Simulation summary

tetragonal ScPd₄AlGa₂ intermetallic (No. 123) by rev-vdW-DF2 → density of states within about 0.2 eV of the Fermi level 0.438 states/eV per atom
tetragonal TaMo₂Ga intermetallic (No. 123) by r²SCAN → density of states within about 0.2 eV of the Fermi level 0.664 states/eV per atom, mean Fermi velocity 3.740 10⁵ m/s, Drude plasma energy (mean over directions) 4.420 eV, Drude plasma energy (in the basal plane) 3.442 eV, Drude plasma energy (along c) 5.909 eV, resistivity times mean free path, ρλ (mean over directions) 11.89 10⁻¹⁶ Ω m²
LuRu3B (Pm-3m), on the lattice of HfRu3B by r²SCAN → density of states within about 0.2 eV of the Fermi level 1.231 states/eV per atom
tetragonal Zr₆WPt intermetallic (No. 139) by HSE → density of states within about 0.2 eV of the Fermi level 0.792 states/eV per atom
rhombohedral Ta₅C₂Ge₂Sn (No. 160) by GGA-PBEsol → density of states within about 0.2 eV of the Fermi level 0.681 states/eV per atom
tetragonal SrYAg₂ intermetallic (No. 123) by GGA-PBEsol (remark: doubtful: the average over energy may be far from the value at the Fermi level itself, and can even change the other way) → density of states within about 0.2 eV of the Fermi level 0.788 states/eV per atom
orthorhombic Ge₃C (No. 44) by r²SCAN → density of states within about 0.2 eV of the Fermi level 0.191 states/eV per atom
orthorhombic AlInPBi (No. 25) by DFT-LDA → density of states within about 0.2 eV of the Fermi level 0.043 states/eV per atom
tetragonal Co₂FeGa intermetallic (No. 123), with the lattice vectors of Co₂FeAl by r2SCAN+SOC → density of states within about 0.2 eV of the Fermi level 0.382 states/eV per atom, largest spin moment on one atom 2.952 μB, largest orbital moment on one atom, in size 0.041 μB
tetragonal HfZnIn₂ intermetallic (No. 123) by optB86b-vdW → density of states within about 0.2 eV of the Fermi level 0.347 states/eV per atom
AlZr3 (P-6m2), on the lattice of MgZr3 by GGA-PBEsol → density of states within about 0.2 eV of the Fermi level 1.340 states/eV per atom, mean Fermi velocity 2.410 10⁵ m/s, Drude plasma energy (mean over directions) 3.704 eV, Drude plasma energy (in the basal plane) 3.697 eV, Drude plasma energy (along c) 3.719 eV, resistivity times mean free path, ρλ (mean over directions) 11.33 10⁻¹⁶ Ω m²
tetragonal ordered CdSe₀.₂₅Te₀.₇₅ (No. 123) by MS2 → density of states within about 0.2 eV of the Fermi level 0.372 states/eV per atom
tetragonal calcium iron oxide (CaFeO₂) (No. 123), with the lattice vectors of CaCuO₂ by r2SCAN+SOC → density of states within about 0.2 eV of the Fermi level 0.313 states/eV per atom, largest spin moment on one atom 3.281 μB, largest orbital moment on one atom, in size 0.022 μB
W2Ta (Cmcm), on the lattice of W2Mo by optB88-vdW → density of states within about 0.2 eV of the Fermi level 0.389 states/eV per atom
rhombohedral Al₂Ga₃N₄Sb (No. 160) by DFT-LDA (remark: doubtful) → density of states within about 0.2 eV of the Fermi level 0.137 states/eV per atom
orthorhombic palladium silver oxide (PdAgO₂) (No. 47), +2% (001) biaxial strain, out-of-plane dimension fixed by GGA-PBEsol → density of states within about 0.2 eV of the Fermi level 0.427 states/eV per atom, mean Fermi velocity 3.294 10⁵ m/s, energy relative to the unstrained cell 8.746 meV/atom, mean in-plane stress, positive in tension 4.975 GPa